Cohesive energy, by material and method

hcp Gd (P63/mmc): calculated: r2SCAN 4.02 eV/atom; r²SCAN+rVV10 4.29 eV/atom | lab: 397.5 kJ/mol, or 4.12 eV per atom (atomisation enthalpy); 95.347 kcal/mol, or 4.1347 eV per atom (298 K, heat of sublimation at 25 C); 400 kJ/mol, or 4.15 eV per atom (sublimation enthalpy)
antifluorite K2Te: calculated: diffusion Monte Carlo on cohesion (with LDA's fixed nodes) 2.66 eV/atom; PBE 2.42 eV/atom; r2SCAN 2.55 eV/atom | lab: 2.52 eV per atom (heats of formation)
hcp Hf (P63/mmc): calculated: r²SCAN+rVV10 6.69 eV/atom; r2SCAN 6.36 eV/atom; PBE 6.41 eV/atom | lab: 619.4 kJ/mol, or 6.42 eV per atom
hydrophilite (CaCl2): calculated: r²SCAN+rVV10 4.41 eV/atom; the RPA on formation and cohesion (on r²SCAN's orbitals) 4.02 eV/atom; r2SCAN 4.3 eV/atom | lab: 290.7 kcal/mol, or 4.202 eV per atom
hexagonal P4O10 (R3c): calculated: r2SCAN 5.05 eV/atom; r²SCAN+rVV10 5.15 eV/atom; AFQMC, on the r²SCAN structure 5.02 eV/atom | lab: 4.9512 eV per atom (hexagonal, 0 K)
YBr3 (R-3): calculated: r²SCAN+rVV10 4.33 eV/atom | lab: 4.12 eV per atom (heats of formation)
alpha-B2O3 (P3121): calculated: r2SCAN 6.72 eV/atom; the RPA on formation and cohesion (on r²SCAN's orbitals) 6.29 eV/atom; r²SCAN+rVV10 6.81 eV/atom | lab: 6.4718 eV per atom (hexagonal, 0 K)
PdBr2 (P21/c): calculated: r2SCAN 2.68 eV/atom | lab: 2.47 eV per atom (heats of formation)